## orthorhombic CrICl [Pmmn, no. 59]
r2SCAN+rVV10 results
magnetization M: 0.00 μ_B/atom

## hexagonal AlZrPt2 [P63/mmc, no. 194]
r2SCAN results
magnetization M: 0.00 μ_B/atom